compound	case	functional	shortest bond from the adsorbed As to the surface's As [Å]	shortest bond from the adsorbed As to the surface's Al [Å]
bare AlAs (110) surface	reaction As4(g) → As4* (adsorption of a growth species), 1.36 nm² cell	r2SCAN+rVV10	2.90	2.73